First-principles data

formula & space group & system & functional & remark & result \\
\hline
Ni2AuZn & I4/mmm & - & GGA-PBEsol & - & mean density of states in a window of roughly ±0.4 eV centred on E$_{F}$ 1.066 states/eV per atom \\
Föppl-structure LiO & - & substitutional As on the O site, 2.78% As substitution & HSE & - & total magnetic moment per cell 1 μB; max. atomic spin moment m$_{s}$ 0.348 μB \\
Mo$_{3}$Hf$_{2}$Si & P6$_{3}$/mmc & - & BEEF-vdW & - & mean density of states in a window of roughly ±0.4 eV centred on E$_{F}$ 0.720 states/eV per atom \\
Fe$_{2}$GeO$_{5}$ (001) surface & Cmcm & 14.2-Å-thick slab & r2SCAN+rVV10 & - & valence band maximum below the vacuum level 6.47 eV \\
Ga$_{5}$AlSr$_{4}$ & Amm2 & - & AM05 & - & mean density of states in a window of roughly ±0.4 eV centred on E$_{F}$ 0.610 states/eV per atom \\
Ni$_{3}$Co$_{8}$Rh$_{5}$ & P3m1 & substitutional Pt on the Co site (site 1 of 8), 12.5% Pt substitution & GGA-PBEsol & - & mean density of states in a window of roughly ±0.4 eV centred on E$_{F}$ 1.192 states/eV per atom; spin polarisation in the vicinity of the Fermi level -26.59 %; total magnetic moment per cell 16.04 μB; max. atomic spin moment m$_{s}$ 1.873 μB \\
In$_{2}$AgAu$_{6}$ (100) surface & P4$_{2}$/mnm & 4.4-Å-thick slab & GGA-PBEsol & doubtful & mean density of states in a window of roughly ±0.2 eV centred on E$_{F}$ 0.243 states/eV per atom \\
In$_{2}$TlAu$_{3}$Ba & Pm & - & SevenNet-l3i5 (machine-learned potential) & - & shear sound speed (polycrystalline) 0.954 km/s; Debye temperature from elastic constants 108.5 K \\
PdPt$_{8}$ (110) surface & I4/mmm & 11.7-Å-thick slab & HSE & - & work function φ 5.81 eV \\
Ni$_{3}$Pt$_{4}$V & I4/mmm & neutral H at an interstitial site, relative to the pure elements, supercell of 32 atoms & GGA-PBEsol & - & formation enthalpy 0.06 eV \\
In$_{2}$AgNi$_{2}$ & - & slab cut parallel to the (11$\bar{2}$0) plane, ≈9-Å-thick layer & GGA-PBEsol & - & mean density of states in a window of roughly ±0.2 eV centred on E$_{F}$ 0.631 states/eV per atom \\
Ba$_{2}$HgSbBi (100) surface & Cmc2$_{1}$ & 7.4-Å-thick slab & WC & - & CBM depth below vacuum 2.99 eV \\